r2SCAN predicts that NaTlTe₂ [P-4m2] has a formation enthalpy of -0.49 eV/atom. r2SCAN gives BaCuPF [P4/nmm] an electronic DOS in a window of about ±0.2 eV centered on the Fermi energy of 0.338 states/eV per atom.